Calculated properties

According to optB86b-vdW, In substituting for V in VS (space group P-6m2) (1 in 18) (remark: doubtful: it includes the strain energy of another functional's geometry) has a substitution energy of 4.32 eV.
According to HSE06, Pb_Fe in L12 PtFe3 (1 in 24) (remark: doubtful: it includes the strain energy of another functional's geometry) has a substitution energy of 0.11 eV.
At the r2SCAN-L level, Al_Zn in cubic Zn4ScCa (space group F-43m) (1 in 16) (remark: doubtful: it includes the strain energy of another functional's geometry) shows a substitution energy of -0.23 eV.
According to r2SCAN+rVV10, Bi_Sn in rhombohedral SnSb2Te4 (space group R-3m) (1 in 4) has a substitution energy of 0.67 eV.
At the LDA level, Nb_Ti (3-fold site) in trigonal TiWC2 (space group P31m) (1 in 9) (remark: doubtful: it includes the strain energy of another functional's geometry) shows a substitution energy of -0.05 eV.
At the vdW-DF2 level, As_Bi in triclinic BiSrNO5 (space group P1) (1 in 4) (remark: doubtful: it includes the strain energy of another functional's geometry) shows a substitution energy of 0.52 eV.
At the r2SCAN+D3(BJ) level, Pt_Sn in cubic triniobium tin (1 in 8) shows a substitution energy of -0.64 eV.
At the PET-OMAD-S (machine-learned potential) level, V substituting for Ta in a sheet of Ta2CS2 (1 in 14) shows a substitution energy of 0.59 eV.
At the HSE06 level, Ag_Ir in rhombohedral Al3IrMg2 (space group R-3m) (1 in 8) shows a substitution energy of 2.41 eV.
According to r2SCAN+D3(BJ), Zn_Al (site 2 of 2) in rhombohedral Al2B4N5As (space group R3) (1 in 8) (remark: doubtful: it includes the strain energy of another functional's geometry) has a substitution energy of 3.49 eV.
According to SG4, Te_S (site 2 of 3) in wurtzite-stannite copper zinc germanium sulfide (space group Pmn2_1) (1 in 16) has a substitution energy of 1.13 eV.
According to PBEsol, Na substituting for Ca in BaCa2MgSi2O8 (space group P-3) (1 in 6) has a substitution energy of 4.81 eV.
At the r2SCAN+rVV10 level, Hf substituting for V (site 1 of 2) in CaZrV2O8 (space group I-4m2) (1 in 6) (remark: doubtful: it includes the strain energy of another functional's geometry) shows a substitution energy of 1.28 eV.
According to r2SCAN, As_Si (next to 3 Mo, 5 Si and 2 W) in monoclinic MoW3Ge2Si6 (space group C2/m) (1 in 18) has a substitution energy of 1.12 eV.
According to PBEsol, P substituting for Sn (6-fold site) in AgIn3Sn2S8 (space group R3m) (1 in 4) has a substitution energy of 1.14 eV.
According to MACE-MPA-0 (machine-learned potential), Bi_Pb in monoclinic Sn2PbMgTe4 (space group P2/m) (1 in 4) has a substitution energy of 0.43 eV.